With DFT (r2SCAN), we obtain for triclinic Ba2F18Mg7 (P-1) a bulk modulus K of 78 GPa. Calculations on orthorhombic HgLaRh (Cmcm) with DFT (r2SCAN) yield a resistivity–mean free path product along the worst axis of 23.1 ×10⁻¹⁶ Ω m². Calculations on rhombohedral Na2O6PuY (R3) with r2SCAN+U yield an abs(m_spin) on Pu (SOC) of 1.14 μB. With r2SCAN+rVV10, we obtain for C11H18Cl2N4OZn (P-1) a Zn–Cl nearest-neighbor distance of 2.22 Å and a H–Cl nearest-neighbor distance of 2.25 Å. Calculations on tetragonal CaGaGeIr2 (P4/nmm) with DFT (r2SCAN) yield an occupation n_5d per Ir atom of 8.2, a mean energy of the filled iridium 5d states measured from the Fermi level of -2.88 eV, an occupation n_4s per Ga atom of 1.2, a mean energy of the filled gallium 4s states measured from the Fermi level of -7.04 eV, an occupation n_4p per Ga atom of 2.2 and a mean energy of the filled gallium 4p states measured from the Fermi level of -3.89 eV. Calculations on triclinic Cl8H2HfRb (P-1) with r2SCAN+rVV10 shifted to the HSE06 gap yield a refractive index at 589 nm in a direction 19° from the b axis of 1.71, a n at 589 nm along the indicatrix axis 7° from the crystallographic c axis of 1.84 and a refractive index at 589 nm nearly parallel to a* of 2.56. Calculations on monoclinic Br8KPaTl2 (P2/m) with hybrid DFT (HSE06) yield a calculated energy band gap of 2.08 eV. With DFT (r2SCAN), we obtain for triclinic As2CaO7Sr (P-1) an E(VB) − E(VB−1) of 0.01 eV. With r2SCAN shifted to the HSE06 gap, we obtain for monoclinic CsDyMo2O8 (P2/c) a refractive index in the long-wavelength limit of 1.97, an electronic part of the relative permittivity (ε_el) of 3.86, a refractive index n (λ = 589 nm) of 2.01, a birefringence in the long-wavelength limit of 0.027, a Δn at 589 nm of 0.026 and an Abbe value of 30. Calculations on cubic Cl6Cs2GaLa (Fm-3m) with r2SCAN+rVV10 yield a centre of gravity of the occupied Ga 4s states with respect to the top of the valence band of -2.63 eV, an occupation n_4p per Ga atom of 0.9, an occupation n_3p per Cl atom of 5.5 and a centre of gravity of the occupied Cl 3p states with respect to the top of the valence band of -2.97 eV. With DFT (r2SCAN), we obtain for monoclinic NiSi2Ti2 (C2/m) an elastic tensor component C46 of 11.4 GPa. Calculations on Rb2KInSb2 (Ibam) with r2SCAN+rVV10 yield an occupation n_5p per In atom of 1.9, an occupation n_5s per Sb atom of 1.7, a centre of gravity of the occupied Sb 5s states with respect to the top of the valence band of -8.05 eV, an occupation n_5p per Sb atom of 4.2 and a centre of gravity of the occupied Sb 5p states with respect to the top of the valence band of -1.00 eV. Calculations on K2OsBr6 (C2/m) with r2SCAN+rVV10 yield an EFG V_zz (K) of -0.44 ×10²¹ V/m², a potassium electric field gradient (EFG) asymmetry parameter of 0.42, a magnitude of the K quadrupole coupling constant of 0.635 MHz and a highest nuclear quadrupole resonance frequency of potassium of 0.327 MHz. With DFT (r2SCAN), we obtain for tetragonal CoFeSc6 (I4/mmm) an absorptive part ε_2 of the interband dielectric function averaged from 800 to 2500 nm of 31. Calculations on Mn2Rh2O7 (Fd-3m) with r2SCAN+U yield a CIELAB lightness L* of 53, an a* coordinate in CIELAB color space of 21, a colour coordinate b* of 19 and a metric chroma C*_ab of 28. Calculations on Zn2(PO4)(OH) (P-1) with DFT (r2SCAN) yield a conduction-band effective mass of 0.43 m_0.